| Formula | Symmetry | System | experimental value | Functional | Remark | Result |
|---|---|---|---|---|---|---|
| Cd<sub>4</sub>Hg<sub>2</sub>SeTe<sub>5</sub> | P3m1 | neutral tellurium vacancy (V<sub>Te</sub>) (site 1 of 5), relative to the pure elements, supercell of 36 atoms | - | DFT-PBEsol | - | energy of formation 1.42 eV |
| GdZn<sub>2</sub>Al<sub>2</sub> | Fmmm | - | - | DFT-PBEsol | - | cell volume per atom 18.1 Å3/atom |
| Zr<sub>2</sub>Nb<sub>3</sub>Fe | R-3m | molybdenum substitutional on iron (Mo<sub>Fe</sub>), 1 of 4 replaced | - | DFT-HSE06 | - | N(E) within ~0.4 eV of E<sub>F</sub> 0.770 states/eV per atom |
| holmium nickel germanide HoNi2Ge2 | I4/mmm, no. 139 | - | - | DFT-r2SCAN | not the ground state; doubtful: the cell isn't fully relaxed | cell volume per atom 16.0 Å3/atom |
| CaZn<sub>3</sub>Ge<sub>2</sub> | C2/m | (100)-oriented surface, d<sub>slab</sub> = 7.2 Å | - | vdW-DF2 | doubtful: it includes the strain energy of another functional's geometry | surface energy σ 0.86 J/m^2 |
| 4H-silicon carbide | P6<sub>3</sub>mc | neutral silver interstitial (Ag<sub>i</sub>), cell size N<sub>atoms</sub> = 72 | undoped SiC (4H, P63mc): band gap 3.26 eV (300 K) | DFT-HSE06 | - | theoretical largest spacing between adjacent energy levels near the Fermi level 2.972 eV; theoretical energy gap between occupied and unoccupied states 0.000 eV |
| Bi<sub>2</sub>SSe<sub>2</sub> | Pnma | (001)-oriented surface, d<sub>slab</sub> = 17.3 Å | - | r2SCAN+rVV10 | - | E<sub>vac</sub> − E<sub>CBM</sub> 4.33 eV |
| YFe<sub>2</sub>GeP | I4mm | (100)-oriented surface, d<sub>slab</sub> = 7.7 Å | - | DFT-PBEsol | - | mean distance to the closest neighbouring atom 2.348 Å; film thickness measured between the outermost atomic centers 6.338 Å; closest atom–atom distance 2.157 Å |
| ZrTaIr<sub>6</sub> | P4/mmm | neutral zirconium on the iridium site (Zr<sub>Ir</sub>) (site 1 of 2), cell size N<sub>atoms</sub> = 32 | - | DFT-r2SCAN | - | N(E) within ~0.4 eV of E<sub>F</sub> 0.510 states/eV per atom |
| InGa<sub>5</sub>As<sub>5</sub>Sb | Pm | neutral arsenic self-interstitial (As<sub>i</sub>), relative to the pure elements, supercell of 24 atoms | - | DFT (LDA) | doubtful: it includes the strain energy of another functional's geometry | energy of formation 2.46 eV |
| YScZnIn | F-43m | (110)-oriented surface, d<sub>slab</sub> = 10.0 Å | - | r2SCAN+rVV10 | - | N(E) within ~0.2 eV of E<sub>F</sub> 0.854 states/eV per atom |
| FrCuAs | C2/m | (010) surface, 8.3 Å film | - | DFT-PBEsol | - | E<sub>vac</sub> − E<sub>CBM</sub> 3.77 eV |
| Au<sub>4</sub>In<sub>3</sub>Sn<sub>3</sub>Sb<sub>2</sub> | Cm | neutral tin on the indium site (Sn<sub>In</sub>) (site 3 of 3), relative to the pure elements, supercell of 36 atoms | - | DFT-PBEsol | - | energy of formation 0.16 eV |
| CsBeBr<sub>3</sub> | R3m | selenium substitutional on bromine (Se<sub>Br</sub>), 1 of 27 replaced | - | DFT-r2SCAN | - | unit-cell edge length a 7.561 Å; unit-cell parameter c 10.73 Å; average distance from the dopant atom to the nearest neighboring atom 2.089 Å; change in cell volume per atom -0.223 % |
| Hg<sub>4</sub>ZnSe<sub>2</sub>Te<sub>3</sub> | R3m | - | - | PET-MAD-S 1.6 (machine-learned potential) | - | formation enthalpy -0.29 eV/atom |
| Au<sub>2</sub>Cu<sub>3</sub>InSn<sub>6</sub> | R-3 | (11-20)-oriented surface, d<sub>slab</sub> = 3.7 Å | - | DFT-HSE06 | - | theoretical band-gap energy 0.00 eV |